First-principles data

| formula | symmetry | system | method | result |
|---|---|---|---|---|
| Co₂Pt₂Ni | Imm2 | -2.25% biaxial strain parallel to (001) | PBEsol | density of states within about 0.2 eV of the Fermi level 1.127 states/eV per atom; spin polarisation near the Fermi level -52.23 %; largest spin moment on one atom 1.769 μB; energy relative to the unstrained cell 14.44 meV/atom; mean in-plane stress, positive in tension -8.241 GPa |
| Pt₃Ni₃GeSi₂ | I-4m2 | external pressure of 8 GPa | r2SCAN | density of states within about 0.2 eV of the Fermi level 0.305 states/eV per atom |